Calculated properties

At the r2SCAN+rVV10 level, single Ti atom on freestanding pristine monolayer WS₂ in the 1H phase (TS for passing through the sheet) shows a d⊥ from the sheet mid-plane of 0.01 Å, a Bader effective charge of Ti, positive for electron loss of 1.41 e, a Hirshfeld atomic spin moment, Ti of 0.00 μ_B, a M_tot of 0 μ_B, a nearest-neighbour Ti–S distance of 2.28 Å and a nearest-neighbour Ti–W distance of 2.46 Å.
According to r2SCAN+rVV10, lone antimony atom on a free-standing one-layer 1T-PtS₂ membrane with two S vacancies, one in each face and as near each other as possible (where the adatom comes to rest) (remark: this method missed its lab check) has a d⊥ from the sheet mid-plane of 1.74 Å.
At the r2SCAN+rVV10 level, free-standing h-BN monolayer with one B vacancy and one Li adatom, at 6% biaxial tensile strain (where the adatom comes to rest) (remark: this method missed its lab check) shows a d⊥ from the sheet mid-plane of 1.00 Å.
According to rev-vdW-DF2, single Ru atom on freestanding 1H-TaS₂ monolayer with an S divacancy formed by removing the top and bottom S atoms of one column (TS for passing through the sheet) has a d⊥ from the sheet mid-plane of 0.00 Å, a Bader effective charge of Ru, positive for electron loss of -0.74 e, a Hirshfeld atomic spin moment, Ru of 0.31 μ_B, a M_tot of 0.31 μ_B, a nearest-neighbour Ru–Ta distance of 2.35 Å and a sheet deformation energy of 0.90 eV.
At the r2SCAN+rVV10 level, isolated K atom on free-standing monolayer 1H-MoS₂ with one ring bounded by three vacant S columns (where the adatom comes to rest) (remark: this method missed its lab check) shows a d⊥ from the sheet mid-plane of 3.34 Å.
According to r2SCAN+rVV10, single sodium atom on free-standing graphene with a C monovacancy under a 6% biaxial tensile strain (where the adatom comes to rest) (remark: this method missed its lab check) has a d⊥ from the sheet mid-plane of 1.78 Å.
At the r2SCAN+rVV10 level, lone rhenium atom on a free-standing one-layer 1T-SnS₂ membrane with two S vacancies, one in each face and as near each other as possible (TS for passing through the sheet) (remark: the top is a crossing of two electronic states) shows a d⊥ from the sheet mid-plane of 0.89 Å, a Bader effective charge of Re, positive for electron loss of 0.41 e, a Hirshfeld atomic spin moment, Re of 0.62 μ_B, a M_tot of 1 μ_B, a nearest-neighbour Re–S distance of 2.22 Å and a nearest-neighbour Re–Sn distance of 2.73 Å.
According to r2SCAN+rVV10, isolated Zr atom on a suspended pristine 1T-HfS₂ monolayer (where the adatom comes to rest) (remark: this method missed its lab check) has a d⊥ from the sheet mid-plane of 2.47 Å.
At the r2SCAN+rVV10 level, single Na atom on freestanding pristine monolayer WSe₂ in the 1H phase (TS for passing through the sheet) shows a d⊥ from the sheet mid-plane of 0.27 Å, a Bader effective charge of Na, positive for electron loss of 0.77 e, a Hirshfeld atomic spin moment, Na of 0.01 μ_B, a M_tot of 1 μ_B, a nearest-neighbour Na–W distance of 2.40 Å and a nearest-neighbour Na–Se distance of 2.42 Å.
According to r2SCAN+rVV10, one Mo adatom on unsupported graphene with a four-atom hole (a C and its three first neighbours) whose 6 dangling bonds are each passivated by one H (TS for passing through the sheet) has a d⊥ from the sheet mid-plane of 0.53 Å, a Bader effective charge of Mo, positive for electron loss of 0.99 e, a Hirshfeld atomic spin moment, Mo of 3.50 μ_B, a M_tot of 4 μ_B, a nearest-neighbour Mo–C distance of 2.16 Å and a sheet deformation energy of 1.44 eV.
According to r2SCAN+rVV10, lone bismuth atom on a free-standing one-layer 1T-PtS₂ membrane with two S vacancies, one in each face and as near each other as possible (TS for passing through the sheet) has a d⊥ from the sheet mid-plane of 0.23 Å, a Bader effective charge of Bi, positive for electron loss of 0.99 e, a Hirshfeld atomic spin moment, Bi of 0.03 μ_B, a M_tot of 1 μ_B, a nearest-neighbour Bi–Pt distance of 2.55 Å and a nearest-neighbour Bi–S distance of 2.58 Å.
According to r2SCAN+rVV10, isolated Co atom on a suspended pristine 1T-PtS₂ monolayer (TS for passing through the sheet) has a d⊥ from the sheet mid-plane of 0.17 Å, a Bader effective charge of Co, positive for electron loss of 0.82 e, a Hirshfeld atomic spin moment, Co of 2.13 μ_B, a M_tot of 3 μ_B, a nearest-neighbour Co–S distance of 2.15 Å and a nearest-neighbour Co–Pt distance of 2.27 Å.
At the r2SCAN+rVV10 level, an isolated Pt atom on unsupported graphene with a 21.8° tilt GB made up of five- and seven-membered rings (where the adatom comes to rest) (remark: this method missed its lab check) shows a d⊥ from the sheet mid-plane of 2.07 Å.
At the rev-vdW-DF2 level, single Cs atom on freestanding 1H-TaS₂ monolayer with an S divacancy formed by removing the top and bottom S atoms of one column (TS for passing through the sheet) shows a d⊥ from the sheet mid-plane of 0.02 Å, a Bader effective charge of Cs, positive for electron loss of 0.62 e, a Hirshfeld atomic spin moment, Cs of 0.00 μ_B, a M_tot of 0 μ_B, a nearest-neighbour Cs–Ta distance of 2.91 Å and a nearest-neighbour Cs–S distance of 3.08 Å.
At the r2SCAN+rVV10 level, single Sn atom on freestanding pristine monolayer MoTe₂ in the 1H phase (TS for passing through the sheet) (remark: the top is a crossing of two electronic states) shows a d⊥ from the sheet mid-plane of 1.00 Å, a Bader effective charge of Sn, positive for electron loss of 0.54 e, a Hirshfeld atomic spin moment, Sn of 0.03 μ_B, a M_tot of 0 μ_B, a nearest-neighbour Sn–Te distance of 2.63 Å and a nearest-neighbour Sn–Mo distance of 2.67 Å.
At the rev-vdW-DF2 level, one Mn atom on substrate-free monolayer 1H-TaS₂ with one vacant Ta site (where the adatom comes to rest) (remark: the same calculation in r2SCAN+rVV10 missed its lab check) shows a d⊥ from the sheet mid-plane of 0.00 Å.
According to r2SCAN+rVV10, single Na atom on freestanding 1H-MoSe₂ monolayer with an Se divacancy formed by removing the top and bottom Se atoms of one column (TS for passing through the sheet) has a d⊥ from the sheet mid-plane of 0.00 Å, a Bader effective charge of Na, positive for electron loss of 0.75 e, a Hirshfeld atomic spin moment, Na of 0.01 μ_B, a M_tot of 1 μ_B, a nearest-neighbour Na–Mo distance of 2.54 Å and a sheet deformation energy of 3.34 eV.
According to rev-vdW-DF2, single Sn atom on freestanding 1H-TaS₂ monolayer with an S divacancy formed by removing the top and bottom S atoms of one column (TS for passing through the sheet) has a d⊥ from the sheet mid-plane of 0.10 Å, a Bader effective charge of Sn, positive for electron loss of -0.09 e, a Hirshfeld atomic spin moment, Sn of 0.00 μ_B, a M_tot of 0 μ_B, a nearest-neighbour Sn–Ta distance of 2.63 Å and a sheet deformation energy of 2.53 eV.
At the r2SCAN+rVV10 level, isolated In atom on a suspended pristine 1T-SnS₂ monolayer (at the site with the largest binding energy) shows a d⊥ from the sheet mid-plane of 0.37 Å, a Bader effective charge of In, positive for electron loss of 1.43 e and a nearest-neighbour In–S distance of 2.52 Å.
According to rev-vdW-DF2, single Nb atom on freestanding pristine monolayer TaS₂ in the 1H phase (TS for passing through the sheet) has a d⊥ from the sheet mid-plane of 0.71 Å, a Bader effective charge of Nb, positive for electron loss of 1.31 e, a Hirshfeld atomic spin moment, Nb of 0.00 μ_B, a M_tot of 0 μ_B, a nearest-neighbour Nb–S distance of 2.33 Å and a nearest-neighbour Nb–Ta distance of 2.68 Å.
At the r2SCAN+rVV10 level, isolated Ta atom on a suspended pristine 1T-PtS₂ monolayer (where the adatom comes to rest) (remark: this method missed its lab check) shows a d⊥ from the sheet mid-plane of 0.36 Å.
At the r2SCAN+rVV10 level, isolated Au atom on a suspended pristine 1T-HfSe₂ monolayer (at the site with the largest binding energy) shows a d⊥ from the sheet mid-plane of 1.96 Å, a Bader effective charge of Au, positive for electron loss of -0.15 e, a nearest-neighbour Au–Se distance of 2.37 Å and a nearest-neighbour Au–Hf distance of 2.74 Å.
According to r2SCAN+rVV10, single tungsten atom on free-standing graphene with a C monovacancy under a 6% biaxial tensile strain (TS for passing through the sheet) has a d⊥ from the sheet mid-plane of 0.00 Å, a Bader effective charge of W, positive for electron loss of 1.43 e, a Hirshfeld atomic spin moment, W of 1.77 μ_B, a M_tot of 2 μ_B, a nearest-neighbour W–C distance of 1.88 Å and a sheet deformation energy of 0.76 eV.
At the r2SCAN+rVV10 level, one Cr atom on free-standing monolayer 1H-WSe2 with a vacancy of one W and all its six Se neighbours (where it lands) (remark: this method missed its lab check) shows a d⊥ from the sheet mid-plane of 0.00 Å.
According to r2SCAN+rVV10, single Bi atom on freestanding 1H-MoTe₂ monolayer with an Te divacancy formed by removing the top and bottom Te atoms of one column (where the adatom comes to rest) (remark: this method missed its lab check) has a d⊥ from the sheet mid-plane of 2.25 Å.
At the r2SCAN+rVV10 level, single Sb atom on freestanding 1H-WS₂ monolayer with an S divacancy formed by removing the top and bottom S atoms of one column (TS for passing through the sheet) shows a d⊥ from the sheet mid-plane of 0.00 Å, a Bader effective charge of Sb, positive for electron loss of -0.16 e, a Hirshfeld atomic spin moment, Sb of 0.01 μ_B, a M_tot of 1 μ_B, a nearest-neighbour Sb–W distance of 2.50 Å and a sheet deformation energy of 6.52 eV.
At the r2SCAN+rVV10 level, one Ag adatom on unsupported graphene with a four-atom hole (a C and its three first neighbours) whose 6 dangling bonds are each passivated by one H (where the adatom comes to rest) (remark: this method missed its lab check) shows a d⊥ from the sheet mid-plane of 1.47 Å.
According to r2SCAN+rVV10, single Re atom on freestanding 1H-MoS₂ monolayer with an S divacancy formed by removing the top and bottom S atoms of one column (TS for passing through the sheet) has a d⊥ from the sheet mid-plane of 0.11 Å, a Bader effective charge of Re, positive for electron loss of -0.14 e, a Hirshfeld atomic spin moment, Re of 0.36 μ_B, a M_tot of 1 μ_B, a nearest-neighbour Re–Mo distance of 2.20 Å and a nearest-neighbour Re–S distance of 2.71 Å.
At the r2SCAN+rVV10 level, one W atom on free-standing monolayer 1H-MoS2 with Nb in place of one Mo (at the transition state for passing through) (remark: the path crosses beside the opening) shows a d⊥ from the sheet mid-plane of 0.04 Å, a Bader effective charge of W, positive for electron loss of 1.20 e, a Hirshfeld atomic spin moment, W of 0.02 μ_B, a M_tot of 1 μ_B, a nearest-neighbour W–S distance of 2.32 Å and a nearest-neighbour W–Mo distance of 2.43 Å.
At the r2SCAN+rVV10 level, one Mn adatom on a free-standing one-layer h-BN sheet with a single B vacancy whose 3 rim atoms are O in place of the host atoms (where the adatom comes to rest) (remark: this method missed its lab check) shows a d⊥ from the sheet mid-plane of 2.20 Å.
At the r2SCAN+rVV10 level, one Y atom on free-standing nanoporous graphene with a pore made by removing one carbon hexagon, its 6 rim atoms replaced by O (where the adatom comes to rest) (remark: this method missed its lab check) shows a d⊥ from the sheet mid-plane of 0.00 Å.
At the r2SCAN+rVV10 level, one Mo atom on free-standing pristine monolayer 1H-MoS2, at 4% biaxial tension (at the transition state for passing through) shows a d⊥ from the sheet mid-plane of 0.39 Å, a Bader effective charge of Mo, positive for electron loss of 1.14 e, a Hirshfeld atomic spin moment, Mo of 0.00 μ_B, a M_tot of 0 μ_B, a nearest-neighbour Mo–S distance of 2.38 Å and a shortest Mo-Mo distance of 2.48 Å.